We ran RPBE on Ni3Sn4 [C2/m] (Ni3Sn4-type structure, axes b < c < a, β = 105°, in shear on (001) along [010], other stresses relaxed) and found that its τ_true(γ = 1.4%) is 0.76 GPa, its τ_true(γ = 3.5%) is 1.89 GPa, its τ_true(γ = 7%) is 3.69 GPa, its τ_true(γ = 10.5%) is 5.30 GPa, its τ_true(γ = 14%) is 6.64 GPa and its τ_true(γ = 16.3%) is 7.21 GPa.
We ran DFT (r2SCAN) on lithium fluoride [Fm-3m] ((001)[110] shear loading, all other σ_ij = 0) and found that its τ_true(γ = 1.4%) is 0.98 GPa, its τ_true(γ = 3.5%) is 2.35 GPa, its τ_true(γ = 7%) is 4.60 GPa, its τ_true(γ = 10.5%) is 6.68 GPa, its τ_true(γ = 14%) is 8.38 GPa and its τ_true(γ = 17.5%) is 9.81 GPa.
When burnt lime [Fm-3m] ((111)[11-2] shear loading, all other σ_ij = 0) is calculated with RPBE (remark: past the first instability in r2SCAN), the τ_true(γ = 21%) is 12.4 GPa, the τ_true(γ = 24.5%) is 13.7 GPa, the τ_true(γ = 28%) is 14.7 GPa, the τ_true(γ = 31.5%) is 15.4 GPa, the τ_true(γ = 35%) is 15.9 GPa and the τ_true(γ = 38.5%) is 16.1 GPa.
When a periodically ordered alloy containing 1 Ge_Ga per 8 Ga lattice sites in gallium monoarsenide [F-43m] (Ga7GeAs8 (F-43m), uncharged cell, pure shear stress on (111) along [11-2], other stresses zero) is calculated with DFT (PBEsol), the τ_true(γ = 1.4%) is 0.32 GPa, the τ_true(γ = 3.5%) is 0.72 GPa, the τ_true(γ = 7%) is 1.34 GPa, the τ_true(γ = 10.5%) is 1.86 GPa, the τ_true(γ = 14%) is 2.36 GPa and the τ_true(γ = 17.5%) is 2.84 GPa.